Simulation summary

With DFT (PBEsol), we obtain for CuGa2PSe2 [I-4m2] a formation energy from the elements of -0.43 eV per atom.

Calculations on Al5PSb4 [R3m] with r2SCAN meta-GGA yield a frequency of the lowest Γ-point optical mode (negative values denote imaginary frequencies) of 41.40 cm-1.